{"compound": "PtNi2(100)", "space_group": "C2/m", "system": "t_film = 15.4 Å", "method": "HSE06", "remark": "doubtful: the cells may be in different spin or electronic states, so their differences needn't come from the stated change", "work function φ [eV]": 4.39}